Computed values

tetragonal ordered Sn₀.₅Si₀.₅O₂ (I4₁/amd, No. 141); HSE06; theoretical VBM–CBM gap: 4.2 eV
orthorhombic lanthanum monosilicide (LaSi) (Cmcm, No. 63); PBEsol; weighted surface energy of the Wulff shape: 0.92 J m-2; dominant facet family's share of the equilibrium crystal shape (ECS) area: 49 %; Wulff shape flatness: 1.18; elongation of the equilibrium crystal shape: 1.25; sphericity of the Wulff shape: 0.88; energy of formation for a particle 5 nanometres in size: -0.580 eV/atom
monoclinic BiLuO₄ (P2/c, No. 13); r2SCAN; compression modulus: 148 GPa
tetragonal AlMgCs₂Ge₂ (P-4m2, No. 115); r2SCAN; total magnetic moment per atom: 0.0 μB/atom
tetragonal Al₂RuCo₂Te (P4/nmm, No. 129); r2SCAN; theoretical VBM–CBM gap: 0.0 eV
hexagonal Ti₄Si₂N₃ (0001) surface (P6₃/mmc, No. 194), slab: large; RPBE; RPBE-calculated adsorption energy E_ads for CO: -0.65 eV
trigonal Nb₁₁Pt₂N₁₀ (P3m1, No. 156); r2SCAN; formation energy per atom: -1.1 eV/atom
Y2HfS5 (Pnma), (001) surface; r2SCAN+rVV10; valence band maximum below the vacuum level: 6.4 eV
monoclinic NaRbGe₂O₅ (P2₁, No. 4); HSE06; theoretical VBM–CBM gap: 4.9 eV
rhombohedral BiPb₂RbSe₄ (R-3m, No. 166); HSE06 with spin-orbit coupling; theoretical VBM–CBM gap: 0.5 eV
cubic Pt₇Sc₄As₆ (Im-3m, No. 229); r2SCAN; ρ_calc: 11.39 g cm⁻³; formation energy ΔE_cp relative to the most competing phases: 278 meV per atom; crystal binding energy relative to isolated atoms: 5.08 eV/atom; DOS at E_F: 0.82 per eV per atom
hexagonal Pb₃Mg₃Lu₂ (10-12) surface (P6₃/mcm, No. 193); r2SCAN; workfunction: 3.9 eV